DFT results

According to LAK on r²SCAN geometries, an O atom (bonded to 2 In and 2 Zn at 1.89 to 2.58 Å) in amorphous indium zinc oxide with an atomic In:Zn ratio of 1:1 (quenched sample no. 7, free of defects) (remark: such values missed their lab check; a learned potential made the glass; the sign means little, as η is near 1) has a quadrupole coupling C_Q of ¹⁷O of -2.04 MHz.
According to HSE06 on r²SCAN geometries, an O atom (bonded to 1 In and 3 Ga; 3.71 Å from the defect) at interstitial H (charge +1; as a hydroxyl; nearest metals Ga at 2.3 Å, Zn at 2.3 Å, Ga at 2.4 Å, Ga at 2.5 Å and In at 2.8 Å) in non-crystalline In–Ga–Zn oxide with [In]:[Ga]:[Zn] = 1:4:1 (remark: such values missed their lab check; a learned potential made the glass) has a quadrupole coupling C_Q of ¹⁷O of 1.72 MHz.
At the LAK on r²SCAN geometries level, an O atom (bonded to 4 In at 2.13 to 2.26 Å) in amorphous indium zinc oxide with an atomic In:Zn ratio of 5:1 (quenched sample no. 3, free of defects) (remark: such values missed their lab check; a learned potential made the glass) shows a quadrupole coupling C_Q of ¹⁷O of 2.30 MHz.
At the HSE06 on r²SCAN geometries level, an O atom (bonded to 1 In and 2 Zn; 3.26 Å from the defect) at interstitial H (charge -1; as a hydroxyl; nearest metals Zn at 2.2 Å, In at 2.4 Å, Zn at 2.4 Å, Zn at 2.7 Å and Zn at 3.0 Å) in non-crystalline In–Ga–Zn oxide with [In]:[Ga]:[Zn] = 1:1:2 (remark: such values missed their lab check; a learned potential made the glass; it may ionize in a larger cell; metals trap two of the electrons, and in HSE06 such forms are almost never as stable as charge +1) shows a quadrupole coupling C_Q of ¹⁷O of 5.09 MHz.